| Formula | Symmetry | Case | Functional | Remark | Electron effective mass [electron masses] |
|---|---|---|---|---|---|
| ordered Sc0.6In0.4N | R-3m, no. 166 | - | vdW-DF-cx | - | 0.59 |
| MgTi2P2O10 | P21/c | +1.5% shear strain between [010] and [100] | DFT (PBEsol) | doubtful | 3.25 |
| AlB3P4 | P-43m, no. 215 | +4.5% strain applied along the [111] axis | GFN1-xTB (tight binding) | doubtful: the gap is so narrow that the bands may be inverted | 0.07 |
| Cu2ScGaO4 | P312, no. 149 | - | DFT (PBE) | - | 0.59 |
| Al3As2Sb | I-4m2, no. 119 | - | DFT-LDA | doubtful | 0.35 |
| InGaO3 | R-3, no. 148 | (0001) plane strained biaxially by +1.6% | GLLB-SC | - | 0.24 |
| ordered Ga0.75Al0.25P | Amm2, no. 38 | (001) plane strained biaxially by +2% | PW91 | doubtful | 0.12 |
| WMoSe2Te2 | P3m1 | +2.25% biaxial strain in the (0001) plane, other dimensions held | r2SCAN meta-GGA | doubtful | 0.85 |